[AFQMC on cohesion (with the RPA's size correction)] ZnGaON (Pmc21): AFQMC cohesive energy = 4.11 eV/atom, fraction of the cohesive energy due to electron correlation = 45 %